formula  space group  method  magnetization M [Bohr magnetons per atom]
monoclinic AlBeAgSe₃  P2₁, no. 4  r2SCAN+rVV10  0.00
orthorhombic AcSBr  Pnma, no. 62  r2SCAN+rVV10  0.00
rhombohedral Ca₄Al₆O₁₄  R3m, no. 160  HSE  0.00
monoclinic BN₂S₂OF₇  P2₁/m, no. 11  r2SCAN+rVV10  0.00